| crystal | functional | remark | log10 of the high-pressure-limit rate constant (cm³ molecule⁻¹ s⁻¹) at 100 °C | log10 of the high-pressure-limit rate constant (cm³ molecule⁻¹ s⁻¹) at 200 °C | log10 of the high-pressure-limit rate constant (cm³ molecule⁻¹ s⁻¹) at 300 °C | log10 of the high-pressure-limit rate constant (cm³ molecule⁻¹ s⁻¹) at 400 °C |
|---|---|---|---|---|---|---|
| SnH(CH₃)₃ + BH₃ → SnH₂(CH₃)₂ + BH₂CH₃ (gas-phase ligand exchange) | transition-state theory with Eckart tunneling on r2SCAN-D4//ωB97X-D3(BJ) | not checked against measurements | -15.5 | -15.0 | -14.6 | -14.3 |